- In3NP2 (#156): DFT (r2SCAN) volume 22.2 Å³/atom
- GeBi2Se2Te2 (R3m): DFT-LDA volume 28.3 Å³/atom
- Co2AgAl3 (#8): SevenNet-0 (machine-learned potential) formation energy -0.28 eV/atom
- AlSbSeTe2 (#160): DFT-LDA (remark: doubtful) density of states within about 0.2 eV of the Fermi level 0.041 states/eV per atom